Simulation summary

ZrNb₄VIr₂ in P-4m2, No. 115
functional: GGA-PBEsol
formation energy per atom: -0.4 eV atom⁻¹

Nb₂V₃W₃ in Cmmm, No. 65
functional: HSE06
formation energy per atom: 0.0 eV atom⁻¹

CaMgAu5 in I-4m2
functional: HSE06
formation energy per atom: -0.5 eV atom⁻¹

Ag₂In₂SeTe₃ in C2, No. 5
functional: HSE06
formation energy per atom: -0.4 eV atom⁻¹

PdAu2Al6 in Immm
functional: MS0
remark: doubtful: it includes the strain energy of another functional's geometry
formation energy per atom: -0.7 eV atom⁻¹

BaSrCaTaO₆ in Cm, No. 8
functional: GGA-PBEsol
formation energy per atom: -2.9 eV atom⁻¹

Au₃InAl in P2₁/m, No. 11
functional: r²SCAN
formation energy per atom: -0.3 eV atom⁻¹

Ga₄Al₃P₃Sb₄ in R3m, No. 160
functional: optB88-vdW
remark: doubtful: it includes the strain energy of another functional's geometry
formation energy per atom: -0.3 eV atom⁻¹